Computed values

one B atom on free-standing monolayer 1H-MoS2 with O in place of one S of the upper face, where it lands from below; r2SCAN+rVV10 (remark: bonds of the sheet break open); total m_spin 1 μB